Calculated properties

| compound | space group | theory | theoretical lowest direct bandgap [eV] |
|---|---|---|---|
| CaTa2O6 | P-31m | HSE | 5.352 |
| tetragonal CaSr$_2$SbBr$_2$Cl | P4/mmm, #123 | HISS | 2.541 |